Simulation summary

With GGA-PBEsol, we obtain for NbNi₂Mg (P4/mmm) (remark: without LO-TO splitting) a highest phonon wavenumber at q = 0 (without LO–TO splitting) of 280 1/cm.

Calculations on ZrIrAgAl (F-43m) with HSE12s (remark: without LO-TO splitting) yield a highest phonon wavenumber at q = 0 (without LO–TO splitting) of 243 1/cm.